Computed values

Ru3Ti2Al in P-3m1 / WC (remark: doubtful: it includes the strain energy of another functional's geometry) / energy of mixing from RuAl and RuTi in the Pm-3m structure -65.85 meV/atom